First-principles data

H2HgF4 (C2/m, monoclinic) by HSE06+D3 (remark: doubtful: two programs disagree under rVV10) -> theoretical E_g^dir 4.790 eV
WAlSe4 (C2/m, monoclinic) by r2SCAN0 (remark: doubtful) -> theoretical E_g^dir 1.140 eV
LiIrSe2 (R-3m, rhombohedral) by HSE -> theoretical E_g^dir 1.885 eV
Sr2SiF8 (C2/m), +3% uniaxial strain along [001], other dimensions held by HSE -> theoretical E_g^dir 8.732 eV, strain energy per atom 4.929 meV/atom, uniaxial stress σ (positive in tension) 3.483 GPa
CdZn3SeTe3 (Pmm2) by r²SCAN -> theoretical E_g^dir 1.448 eV
CsRb3K2As2 (P3m1, trigonal), at 3 GPa by HSE -> theoretical E_g^dir 1.006 eV
RbBiSTe (R3m, rhombohedral) by LDA -> theoretical E_g^dir 1.244 eV
LiBaSb (P6_3/mmc, hexagonal) by GGA-PBEsol -> theoretical E_g^dir 0.770 eV
Pb3Sn2Se2Te3 (Imm2) by HSE -> theoretical E_g^dir 0.441 eV
Rb3WO3F3 (R3, rhombohedral), +4.5% shear strain between [1-100] and [11-20] by HSE -> theoretical E_g^dir 6.160 eV
BeCdGe2As4 (I-4) by B1WC -> theoretical E_g^dir 1.108 eV
LiSrBi (P6_3/mmc, hexagonal) by AM05 -> theoretical E_g^dir 0.593 eV